Calculated properties

crystal  case  method  remark  result
ScF$_{3}$(100) (5-fold-coordinated site)  ligand transfer F* + HI → I* + HF, which hands I to a top Sc atom (originally bonded to 5 F), 1.62 nm² surface cell  rev-vdW-DF2//r2SCAN+rVV10  not checked against measurements  ΔE$_{min}$ of the bound states found relative to the separated reactants -1.08 eV; ΔE$_{rxn}$ from the most strongly bound state found to the separated products 1.22 eV
fluorinated (10-10) facet of wurtzite-phase ZnO carrying 11.9 F per square nanometre  ligand transfer F* + SiBr(CH3)3 → Br* + SiF(CH3)3, which hands Br to a top Zn atom (originally bonded to 4 F and 1 O), 1.34 nm² surface cell  RPBE//r2SCAN+rVV10  not checked against measurements; the surface is metastable, as it has a lower form  ΔE$_{min}$ of the bound states found relative to the separated reactants -0.51 eV; ΔE$_{rxn}$ from the most strongly bound state found to the separated products -0.34 eV
(111) face of β-PbF$_{2}$  ligand transfer F* + SiCl2(CH3)2 → Cl* + SiFCl(CH3)2, which hands Cl to a top Pb atom (originally bonded to 7 F), 1.35 nm² surface cell  ωB97M-V//r2SCAN+rVV10  not checked against measurements  ΔE$_{min}$ of the bound states found relative to the separated reactants -1.58 eV
amorphous Al2O3 with 7.2 F per nm²  ligand transfer F* + AlH(CH3)2 → H* + AlF(CH3)2, which hands H to a top Al atom (originally bonded to 2 O and 2 F), 1.11 nm² cell  rev-vdW-DF2//r2SCAN+rVV10  not checked against measurements; one patch of a glass that a learned potential made; the surface is metastable, as it has a lower form  ΔE$_{min}$ of the bound states found relative to the separated reactants -2.23 eV; ΔE$_{rxn}$ from the most strongly bound state found to the separated products 2.03 eV